Calculated properties

Task: estimate the harmonic transition-state theory on rev-vdW-DF2 result for AlHI2(ads) → AlHI(ads) + I(ads) on Al-terminated γ-TiAl(110) (remark: this method missed its lab check on barriers).
Answer: log10 of the forward rate coefficient in s⁻¹ at 200 °C 10.2, log10 of the forward rate coefficient in s⁻¹ at 300 °C 10.6, log10 of the forward rate coefficient in s⁻¹ at 400 °C 10.9, base-10 logarithm of the per-site reverse rate constant in s⁻¹ at 300 °C and unit coverages 12.3 and log10 of the reaction probability per incident gas molecule at 300 °C 0.0

Task: estimate the r2SCAN on r2SCAN+rVV10 geometries result for Si_Zr at the 180° domain wall on (010) in polar orthorhombic ZrO2 (space group Pca2_1) (Pbca-like wall, tetragonal mode reversed, polar layers in registry, charge state 0, defect at (0, 0, 0) in the nonpolar parent cell, one defect per 54 Å² of wall, wall motion with O passing through the cation plane) (remark: not checked against measurements).
Answer: Ea for the wall step through the defect, easier direction 0.464 eV, ΔE‡ of the domain-wall step through the defect, harder direction 0.741 eV, overall energy barrier for the domain wall to pass the defect, easier direction 1.034 eV, ΔE_barrier for the DW to pass the defect, overall, harder direction 1.046 eV and DW migration barrier, defect-free, same wall area 0.688 eV

Q: What does r2SCAN+rVV10 give for the reaction H2(g) + Cl* → H* + HCl(g) (exchange with a surface group; the molecule's H atom bonds to the surface group's Cl atom, and the rest of the molecule stays on the surface) at a surface Al atom on AlN(0001) surface with spectator H adatoms away from the reaction site (H coverage of 3/4 monolayer, adjacent Al-H group, surface supercell of 1.00 nm²) (remark: not checked against measurements)?
A: The net reaction energy including product desorption, from separated reactants to separated products is 1.64 eV.

Task: estimate the B2GP-PLYP-D3(BJ)//ωB97X-D3(BJ) result for dissociative ionization of gaseous TiCl4(NH3) by electron impact to give TiCl4 + NH3⁺ + 2 e⁻ (remark: not checked against measurements).
Answer: thermochemical reaction threshold ΔE(0 K) 10.70 eV

Task: estimate the r2SCAN+rVV10 result for a surface O atom (bonded to 2 Ru, and to C of the adsorbate; 0.5 Å above the adsorbate-free surface's top heavy atom) beside intact adsorbed hexafluorobutadiene on Ru(0001) surface with a 1/4 ML p(2×2) oxygen adlayer in hcp hollow sites (surface concentration Γ = 0.99 nm⁻²) (remark: at best metastable, as a reacted form is lower; a bond of the surface opens).
Answer: shortest O–Ru bond 2.19 Å, maximum bond distance r_max(O–Ru) 2.20 Å and O–C(ads) bond length 1.35 Å

Task: estimate the LDA result for t-phase ZrO2 (P42/nmc) with 6.25% Lu (cation-site basis) and 1.56% compensating O vacancies (O-site basis) (in-plane cell vectors of the polar phase's (111) plane scaled by +2% biaxial strain, own orientation of lowest energy, one special quasi-random Zr30Lu2O63 cell) (remark: not checked against measurements).
Answer: shortest pseudocubic lattice parameter 5.074 Å, length of the middle pseudocubic axis 5.085 Å and longest pseudocubic lattice constant 5.160 Å

Q: What does r2SCAN on r2SCAN+rVV10 geometries give for an O atom (bonded to C; one of 3 alike) of intact adsorbed W(CO)6 on bare (110)-oriented molybdenum surface (surface concentration Γ = 0.89 nm⁻²) (remark: partly dissociated, with a bond stretched by over 18%; a charge-transfer final state, so the main line may lie higher)?
A: The q_Bader(O) with the core hole (hole charge included) is -0.72 e and the ΔN_Bader of the adsorbate (core-hole state minus ground state, overestimates charge transfer) is 0.86.

Task: estimate the scalar-relativistic ωB97M-V result for an isolated pair of neutral Y and Cd atoms (lowest electronic state found, classical scattering by the repulsive part of the potential, by centre-of-mass energy) (remark: not checked against measurements).
Answer: momentum-transfer cross section at 100 eV 5.07 Å², momentum-transfer cross section at 300 eV 3.17 Å², momentum-transfer cross section at 1000 eV 1.80 Å² and momentum-transfer cross section at 3000 eV 0.955 Å²

Task: estimate the HSE06 on r2SCAN geometries result for an In atom (bonded to 5 O at 2.05 to 2.20 Å) in amorphous In-Ga-Zn oxide (In:Ga:Zn = 3:1:1) (defect-free, quenched sample 2) (remark: such values missed their lab check, which had only other elements; a learned potential made the glass).
Answer: ¹¹⁵In quadrupole coupling C_Q (eQV_zz/h) -168 MHz

Task: estimate the transition-state theory on r2SCAN+rVV10 with rev-vdW-DF2's prefactor result for one H adatom on pristine θ-TaN(0001) with Ta termination (remark: this method missed its lab check on barriers; the program warned about an electronic state; the slab's magnetism may be an artefact).
Answer: jump rate per path along the easiest diffusion direction at 25 °C 5.4e+07 s⁻¹, jump rate per path along the easiest diffusion direction at 100 °C 6.9e+08 s⁻¹, jump rate per path along the easiest diffusion direction at 250 °C 1.3e+10 s⁻¹ and jump rate per path along the easiest diffusion direction at 400 °C 6.7e+10 s⁻¹

Q: What does HSE06 give for V_O with added S near the a-SiO2/a-InGaZnO4 interface (model 2) (depth in a-InGaZnO4 = 0.5 Å, relative to interface 1) (remark: one site in one model)?
A: The total spin magnetisation in charge state +2 is 0.00 μB, the shortest bond distance from the S atom, to a neighbouring O, charge state +2 is 1.683 Å and the intrinsic atomic orbital (IAO) partial charge of S in charge state +2 is 0.14 e.

Task: estimate the r²SCAN result for a Zn atom (bonded to 4 O at 1.99 to 2.04 Å) in amorphous In-Zn-O with In:Zn = 1:2 (defect-free quenched configuration #1) (remark: such values missed their lab check; a learned potential made the glass).
Answer: ⁶⁷Zn quadrupole coupling C_Q (eQV_zz/h) -17.0 MHz and quadrupolar asymmetry parameter ηQ 0.27

Task: estimate the r2SCAN on HSE06 geometries result for a Fe interstitial in 4H-SiC (P63mc, #186) (4H polytype, charge -1, spin 1/2, about C1 symmetry, nucleus: Si with 4 C at 1.88 to 2.00 Å and 1 Fe at 2.22 Å, 2.22 Å from the atom with the most spin).
Answer: spin-up minus spin-down electron count in the atom's Voronoi cell 0.006 electrons

Q: What does DD-PBE0 on HSE06 geometries give for interstitial Sc in diamond cubic Si (Fd-3m) (charge +2, spin 1/2, about C3v symmetry, nucleus: Si with 4 Si at 2.33 to 2.48 Å and 1 Sc at 2.49 Å, 2.49 Å from the atom with the most spin)?
A: The spin-up minus spin-down electron count in the atom's Voronoi cell is 0.026 electrons.

Q: What does HSE06 give for Sb on N's site in beta-Si3N4 (P63/m) (charge +1, spin 1/2, on the N site with 3 Si at a mean 1.74 Å, about Cs symmetry, nucleus: N with 3 Si at 1.72 to 1.76 Å, 2.87 Å from the atom with the most spin, mean of 2 alike) (remark: this charge is never the stable one)?
A: The net p-electron spin within the atom's projector augmented-wave sphere is 0.033 electrons.

Task: estimate the HSE06 (relaxed in HSE06) result for F_O in amorphous In-Ga-Zn-O (In:Ga:Zn = 4:2:3) (where the host O had bonds of 1.80 Å to Ga, 1.89 Å to Zn and 2.14 Å to In) (remark: a learned potential made the glass; not checked against measurements; one site in one model).
Answer: energy change on filling the oxygen vacancy from ½F2 (charge 0 before and +1 after, Fermi level at the conduction band edge, negative if favourable) -4.04 eV

Task: estimate the ωB97M-V/C-PCM//B3LYP-D4 with no outer waters result for the complexation equilibrium [Mn(H2O)6]²⁺ + Cl⁻ ⇌ [MnCl(H2O)5]⁺ + H2O in water (remark: the same calculation in ωB97M-V/SMD missed its lab check).
Answer: log K for binding at 25 °C 7.4

Q: What does r2SCAN on r2SCAN+rVV10 geometries give for the reaction Si-O + H2 → Si-H + H-O of one molecule with one Si-O bond in amorphous SiOCN with 11% H (modelled as Si40O40N18C10H14) (at one 1.67 Å bond picked for a low transition state, with the attacked Si bonded to 3 O and 1 C, and the leaving O to 2 Si at an angle of 158° to the bond) (remark: barely checked against measurements; the glass is a bond-switching model; other bonds change too; probably about 0.2 eV too low, to judge by coupled cluster on molecules; the highest of 2 saddles)?
A: The relative TS energy ΔETS (w.r.t. the gas-phase reactant and guest-free glass) is 1.90 eV and the ΔE‡ relative to the molecule's lowest minimum beside the bond is 1.93 eV.

Task: estimate the r2SCAN with HSE06 band edges result for a substitutional Zr impurity at the Hf site in baddeleyite-type HfO2 (remark: a further charge may be stable).
Answer: most positive stable charge state 0.00 e

Task: estimate the r2SCAN with half a core hole result for an O atom (of a hydroxyl; neighbours Ga at 1.88 Å (which has 4 O), Zn at 1.93 Å (4 O); H at 1.005 Å; 1.0 Å from the defect) at interstitial H (charge +1; as a hydroxyl; nearest metals Ga at 2.5 Å, Zn at 2.5 Å, Zn at 2.9 Å, In at 3.1 Å and In at 3.4 Å) in amorphous InGaZnO4 of low density (5.24 g/cm³) (remark: such values missed their lab check; a learned potential made the glass).
Answer: O K-edge absorption onset shift relative to the same atom without the defect 2.05 eV and O K-edge absorption centroid shift relative to the same atom without the defect 1.41 eV

Task: estimate the r2SCAN+rVV10 result for the reaction Ti* + 4 F* + 2 SiCl4(g) → Ti vacancy + TiF2Cl2(g) + 2 SiFCl3(g) at a top Ti atom (originally bonded to 4 O and 2 F) on fluorinated anatase TiO2(101) carrying 10.3 F/nm² (cell area 1.16 nm²) (remark: this method missed its lab check on which materials etch).
Answer: overall reaction energy per removed atom 2.96 eV

Q: What does B3LYP-D4/C-PCM give for the first transition state in the aqueous cleavage of the Ga-Sb bond of GaCl2(H2O)-SbH2 (a cluster model of GaSb) by water (3 further explicit waters, in pure water, hydrolysis; at this point: H transfer)?
A: The Ga–Sb distance to the leaving group is 2.623 Å and the magnitude of the imaginary frequency ν‡ is 642 cm^-1.

Q: What does LC-ωPBE-D3(BJ)/SMD//B3LYP-D4 with no outer waters give for the aqueous conversion of [Cu(C5H7NO4)(H2O)3] (square pyramidal, doublet, ligand bound by 1 amine N and 1 carboxyl O) to [Cu(C5H7NO4)(H2O)2] (square pyramidal, doublet, ligand bound by 1 amine N and 2 carboxyl O) (balanced by liquid water; ligand, in any protonation state: L-glutamate) (remark: not checked against measurements)?
A: The standard Gibbs energy change at 25 °C is -0.3 kJ mol⁻¹.

Q: What does r2SCAN-D4/SMD//B3LYP-D4 with no outer waters give for the aqueous conversion of [FeCl5(H2O)]²⁻ (octahedral, sextet) to [FeCl5]²⁻ (trigonal bipyramidal, sextet) (stoichiometry completed with H₂O(l)) (remark: not checked against measurements)?
A: The standard Gibbs energy change at 25 °C is -15.6 kJ mol⁻¹.

Q: What does r2SCAN+rVV10+SOC give for Rh_Mo in free-standing monolayer 2H-MoTe2 (remark: such values missed their lab check)?
A: The (0/−) CTL above the VBM is 0.83 eV, the (0/−) CTL below the CBM is 0.20 eV and the (0/-1) transition level referenced to vacuum is -4.11 eV.

Q: What does HSE06 give for aluminum on nitrogen's site in a stack of monoclinic HfO2(010) sandwiched between TiN(001) electrodes with 7.5 more oxygen atoms per nm² (outermost electrode layer at interface 1, site coordinated by 5 Ti, 9.4×10¹³ cm⁻²) (remark: one site in one model; the defect moves or rebonds away from this site; includes another atom's leaving its site; includes a wider rearrangement of the stack; only its sign was checked against measurements)?
A: The shift of the metal/oxide barrier for electrons (positive toward higher effective work function) is -0.29 eV.

Q: What does ωB97M-V//ωB97X-D3(BJ) give for the gas-phase dissociative electron attachment e⁻ + CFBrI → CBrI⁻ + F (remark: not checked against measurements)?
A: The thermochemical reaction threshold ΔE(0 K) is 2.26 eV.

Task: estimate the r2SCAN ΔSCF on r2SCAN+rVV10 geometries result for a surface O atom (bonded to 2 H and Zr; donating an H bond to Br; 1.0 Å above the adsorbate-free surface's top heavy atom) beside reacted HBr (split into Br (on Zr) and H (on O)) on hydroxylated monoclinic ZrO2(-111) surface (4.5 bridging OH/nm²) (surface concentration Γ = 0.75 nm⁻²) (remark: its lab check passed, but had no case like this; other products may be lower).
Answer: binding energy Eb of the oxygen 1s level with respect to the vacuum level of the surface without adsorbates (calibrated to one measured line) 538.37 eV, ΔEB(O 1s) relative to the substrate line 3.71 eV, initial-state contribution to the O 1s core-level shift relative to the substrate peak 1.78 eV and ΔBE_final(O 1s) vs. substrate peak 1.93 eV

Task: estimate the rev-vdW-DF2 result for the reaction Ti(HN(CH3)2)Cp(NH)* → TiCp(NH)* + HN(CH3)2* on N/Ti-terminated TiN(100) (remark: this method puts whole depositions too far uphill).
Answer: reaction energy relative to isolated adsorbed species, without coadsorbate interactions -0.12 eV

Q: What does LDA on r2SCAN+rVV10 geometries give for a short-circuited TiN(111)/Hf0.5Zr0.5O2(001)/TiN(111) capacitor with a polar Pca2_1 film and Ti-terminated electrodes (8 cation planes thick, ordered alloy, rock-salt TiN strained to fit the film, abrupt single-domain model, polarization counted from cubic fluorite, polarized from bottom to top, with one O vacancy between cation planes 7 and 8 from the bottom, on a site that is threefold in the bulk, one per 79 Å², neutral cell) (remark: not checked against measurements; the film became distorted at an interface)?
A: The uncorrected E_form per vacancy with μ set by O2 at 0 K is 6.09 eV.

Q: What does r²SCAN give for migration of the N interstitial in hexagonal Zr (P63/mmc, #194) (at the highest-energy saddle point for 3D diffusion, N coordinated by 4 Zr)?
A: The shortest nitrogen-zirconium distance is 2.03 Å, the distance from N to the nearest ideal Zr lattice site is 1.82 Å and the site-to-site distance d for the N jump is 2.27 Å.

Q: What does r2SCAN ΔSCF on r2SCAN+rVV10 geometries give for an N atom (bonded to 2 C, and to Al of the surface) of intact adsorbed imidazole on amorphous Al2O3 with 7.2 OH per nm² (coverage 0.90 per nm²) (remark: not checked against measurements; one small patch, and a learned potential made the glass; the surface is metastable, as it has a lower form)?
A: The core-level N 1s binding-energy shift (relative to N bonded to 2 C in gaseous imidazole) is 1.15 eV, the initial-state part of the N 1s shift (relative to N bonded to 2 C in gaseous imidazole) is 2.17 eV and the final-state (screening) part of the N 1s shift (relative to N bonded to 2 C in gaseous imidazole) is -1.02 eV.